DFT results

Calculations on Ca3In2P4 (space group Pnnm, orthorhombic) with r²SCAN+rVV10 yield a net spin moment of 0.0 μB per atom.